{"compound": "Ba3Sr3SnGeO2", "space_group": "R-3m, #166", "method": "PBEsol", "remark": "doubtful: the cell and its end members may not have kept one structure", "enthalpy of mixing ΔH_mix from the R-3m end members Ba3Sr3Sn2O2 and Ba3Sr3Ge2O2 [meV/atom]": 2.852}